Calculated properties

Zn₃SSeTe in P3m1
functional: DFT (PBE)
lowest optical phonon at the zone centre (negative if imaginary): 39.21 cm⁻¹

NbVCSi in P4/mmm
functional: MACE-MPA-0 (machine-learned potential)
lowest optical phonon at the zone centre (negative if imaginary): -78.60 cm⁻¹

Ti₂GeO₆ in C2
functional: PBE+U
lowest optical phonon at the zone centre (negative if imaginary): 87.20 cm⁻¹

ordered In₀.₈Al₀.₂N in I4/mmm
functional: revPBE
lowest optical phonon at the zone centre (negative if imaginary): -255.0 cm⁻¹

GaBiO₃ in R-3c
functional: MACE-MPA-0 (machine-learned potential)
lowest optical phonon at the zone centre (negative if imaginary): -140.6 cm⁻¹

La4Y2O9 in R3
functional: MACE-MPA-0 (machine-learned potential)
lowest optical phonon at the zone centre (negative if imaginary): 78.66 cm⁻¹

hcp Co in P6₃/mmc, biaxially strained by +1.6% in the (0001) plane, cell otherwise fixed
functional: PET-OMat-S (machine-learned potential)
lowest optical phonon at the zone centre (negative if imaginary): 147.0 cm⁻¹

KCuTiN₂ in P-4m2, under biaxial strain of +0.5% in the (001) plane
functional: PET-OMAD-S (machine-learned potential)
lowest optical phonon at the zone centre (negative if imaginary): 84.03 cm⁻¹

ordered InGa₀.₅Al₀.₅O₃ in Cm
functional: DFT (PBEsol)
lowest optical phonon at the zone centre (negative if imaginary): 40.71 cm⁻¹
mean electronic relative permittivity: 4.430
long-wavelength refractive index (mean over directions): 2.105

YCuSe₂ in P2₁/c
functional: PET-OMat-S+D3(BJ) (machine-learned potential)
lowest optical phonon at the zone centre (negative if imaginary): 62.27 cm⁻¹

ordered Hg₀.₅Zn₀.₅Se₀.₅Te₀.₅ in Pmm2
functional: DFT (PBE)
lowest optical phonon at the zone centre (negative if imaginary): 31.50 cm⁻¹

BaAlSn in P-6m2
functional: PET-MAD-S 1.6 (machine-learned potential)
lowest optical phonon at the zone centre (negative if imaginary): 12.09 cm⁻¹

TaSbO₅ in Amm2
functional: DFT (PBEsol)
lowest optical phonon at the zone centre (negative if imaginary): -29.95 cm⁻¹

In3AlBi4 in P3m1
functional: MACE-MPA-0+D3(BJ) (machine-learned potential)
lowest optical phonon at the zone centre (negative if imaginary): 17.41 cm⁻¹

β-AgBiSe₂
functional: DFT (PBEsol)
lowest optical phonon at the zone centre (negative if imaginary): 69.35 cm⁻¹

ordered Sn₀.₂Si₀.₃Ge₀.₅ in Imm2
functional: DFT-LDA
lowest optical phonon at the zone centre (negative if imaginary): 56.68 cm⁻¹